DFT results

B2 AlSc by r2SCAN+rVV10 → mass density 3.14 g/cm3, energy relative to competing phases -22 meV/atom, atomisation energy per atom 4.46 eV per atom, DOS at the Fermi level 0.36 per eV per atom
PbSb2O6-type calcium metaantimonate (space group P-31m) by DFT-r2SCAN → mass density 5.23 g/cm3, energy relative to competing phases -79 meV/atom, atomisation energy per atom 4.73 eV per atom
SnTa2 (space group Cmcm) by DFT-r2SCAN → mass density 14.11 g/cm3, energy relative to competing phases 63 meV/atom, atomisation energy per atom 6.34 eV per atom, DOS at the Fermi level 0.45 per eV per atom
Bi2PtTeSe4 (space group P3m1) by r2SCAN+D4 → mass density 8.09 g/cm3
Ba2PtRh3 (space group R-3m) by DFT-r2SCAN → mass density 10.54 g/cm3, energy relative to competing phases 15 meV/atom, atomisation energy per atom 4.71 eV per atom, DOS at the Fermi level 0.78 per eV per atom
Cr6InO24Rb2Tl3 (space group Cm) by r2SCAN+rVV10 → mass density 4.56 g/cm3, energy relative to competing phases 6 meV/atom, atomisation energy per atom 4.57 eV per atom
MgZn (space group Pmma) by DFT-r2SCAN → mass density 4.30 g/cm3, atomisation energy per atom 1.67 eV per atom, DOS at the Fermi level 0.267 per eV per atom
barium diazenide (BaN2) (space group C2/c) by r2SCAN+D3 → mass density 5.03 g/cm3, energy relative to competing phases -231 meV/atom, DOS at the Fermi level 0.47 per eV per atom
calcium bromide chloride (CaBrCl) (space group Pca21) by r2SCAN+rVV10 → mass density 3.25 g/cm3, atomisation energy per atom 4.22 eV per atom
IO6Sb (space group R-3) by DFT-r2SCAN → mass density 6.15 g/cm3, energy relative to competing phases 42 meV/atom, atomisation energy per atom 3.28 eV per atom
CaF2H2 (space group Pa-3) by DFT-r2SCAN → mass density 2.95 g/cm3, energy relative to competing phases 140 meV/atom, atomisation energy per atom 4.11 eV per atom
MoSe (space group P63/m) by r2SCAN+rVV10 → mass density 6.38 g/cm3, energy relative to competing phases 94 meV/atom, atomisation energy per atom 4.82 eV per atom, DOS at the Fermi level 0.54 per eV per atom